Simulation summary

Al1 Ga4 In3 Te8 (P3m1) was studied in PBE+D3(BJ), where its volume equals 31.8 Å³/atom.
S1 Se3 W2 (Cm) ((100) plane strained biaxially by -3%) was studied in HSE06@PBE, where its computed band gap equals 1.43 eV.
Al2 Ni1 Ta1 (Fm3̄m) was studied in r²SCAN, where its volume equals 14.4 Å³/atom.
Within r²SCAN, a sheet of dibismuth tritelluride (in-plane ε_xx = ε_yy = +0.75%) is found to have an ionization energy of 5.68 eV.
Ge2 Sc2 Te5 (P3̄m1) (uniaxially strained by -3% along [11̄00]) was studied in rVV10, where its computed smallest direct gap equals 0.725 eV.
Within PET-OMAD-S (machine-learned potential), θ-aluminum(III) oxide (C2/m) (uniaxially strained by -2% along [001]) is found to have an energy relative to the unstrained cell of 3.534 meV/atom and a uniaxial stress, positive in tension of -5.877 GPa.
N6 Ta3 Ti2 W1 (P3) ((0001) plane strained biaxially by +2.4%) was studied in GGA-PBE, where its lattice constant a equals 5.298 Å, its lattice constant c equals 5.700 Å, its density equals 10.86 g/cm³, its mean distance to the nearest neighbour equals 2.082 Å, its shortest distance from Ta to its first shell of neighbours equals 2.167 Å and its longest distance from Ta to its first shell of neighbours equals 2.191 Å.
Within GGA-PBE, hafnium(III) nitride (P6₃/mmc) (remark: doubtful) is found to have a mean Fermi velocity of 6.645 10⁵ m/s.